C2H4O2SSe (Pc) by HSE06+BSE => binding energy Eb of the lowest-energy direct exciton 1.975 eV, n_BSE(589 nm) 1.878
MoBiF₆ (R3̄) by DFT (r2SCAN) => largest local magnetic moment (spin contribution) 2.588 μ_B, median optical transition energy E_med 8.880 eV